amorphous SiO2 with 1.4 free OH per nm², ligand transfer O* + SOF2 → O-SOF* + F*, which hands F to a top Si atom (originally bonded to 4 O), 1.45 nm² cell; r²SCAN+rVV10 (remark: one patch of a glass that a learned potential made; the site is in a strained three-membered ring; the surface is metastable, as it has a lower form); r(F-Si) at the TS, bond formed: 1.82 Å; r(S-O) at the TS, bond formed: 2.29 Å; sulfur-fluorine distance in the transition-state geometry, for the bond that breaks: 1.94 Å; lower-bound estimate of the imaginary harmonic frequency at the transition state: 114 cm⁻¹